Computed values

| Formula | System | Functional | Remark | Stable charge across the gap of amorphous In3GaZn2O8 [e] |
|---|---|---|---|---|
| Sn on In's site near the interface of amorphous Al2O3 on amorphous In3GaZn2O8 | 2.4 Å into the amorphous In3GaZn2O8 from interface 1 | HISS | one site in one model; shallow levels aren't counted | 1 |
| an O vacancy with added F near the interface of amorphous HfO2 on amorphous In3GaZn2O8 | 0.0 Å into the amorphous HfO2 from interface 2 | HSE06 | one site in one model; shallow levels aren't counted | 1 |